DFT results

Q: What does r²SCAN, for the best-conducting or the mean polarisation give for Hf19N18 [R-3] (wavelength: 633, thickness: 10) (remark: above a zero of ε1 at 3.57 eV that is too damped to count)?
A: The ħω_p of the lowest plasmon (most conductive polarisation or polarisation average) is 18.98 eV.

Task: estimate the r2SCAN meta-GGA result for YZrPd6 [P4/mmm].
Answer: ρ(300 K) for 8 nm × 8 nm wire (r2SCAN, SOC-corrected where applicable) 13.5 μΩ cm, electron mean free time in the Drude model at 300 K 48.9 fs, ρ_ph(77 K) from Ziman's formula (r2SCAN, with any SOC correction) 0.96 μΩ cm, r2SCAN plasma frequency 4.02 eV, d ln ρ_e-ph/dT at T = 300 K (r2SCAN, SOC-corrected where applicable) 0.360 % per K and r2SCAN electrical resistivity anisotropy ratio (max/min, including any SOC correction) 1.12

Q: What does r²SCAN+rVV10 give for Cs2SrCdBiAs [Pbam]?
A: The net spin moment is 0.0 μB/atom.

Task: estimate the r²SCAN+rVV10 result for the (001) surface of In3AsSe3 [Cm] (remark: perhaps lowered by a distortion).
Answer: surface formation energy 0.6 J/m^2